Simulation summary

[RPBE at r2SCAN's lattice] 2H-AlN, B_Al-Y_Al complex, charge 0, Cs symmetry, local vibrational mode: the 2nd highest of 3 (remark: may lie within the host's longitudinal optical band): ω_harm = 934 cm⁻¹
[HSE06] free-standing SnO monolayer with an Cl adatom (remark: such values missed their lab check): (+/-) defect level above the top of the valence band = 1.64 eV, (+/-) defect level below the bottom of the conduction band = 2.35 eV, ε(+1/-1) − E_vac = -4.46 eV
[optB88-vdW//rev-vdW-DF2] conversion of adsorbed Ru(acac)2(CO)2 into adsorbed Ru(acac)2(CO) plus adsorbed CO on Ru(0001) covered beforehand with 23.9 B per nm², 1.59 nm² cell, acac: acetylacetonate (remark: the same calculation in rev-vdW-DF2 missed its lab check on clean surfaces' barriers; the surface itself rearranges; the barrier may be too high, as the path starts above the reactants' lowest state; the saddle has no imaginary mode on a rigid slab; the search may have missed a lower arrangement of the layer): energy barrier for the surface reaction from the adsorbed initial state = 1.12 eV
[PBEsol] Ta (#229), kink in a step parallel to the [1-11] direction on the (110) facet, modeled as a stepped and kinked (15 10 -3) surface, not reconstructed, inter-kink distance = 10.4 Å, terrace width = 9.1 Å: reduction in kink energy due to relaxation = 157 meV, number of extra broken bonds per kink relative to the straight step (3.41 Å cutoff) = 0.67